First-principles data

Within DFT (PBEsol), Sr2Cu2HgO2Se2 in I4/mmm is found to have a volume of 18 Å³ per atom.
Within r2SCAN meta-GGA, TiGa in Cmcm is found to have a volume of 16 Å³ per atom.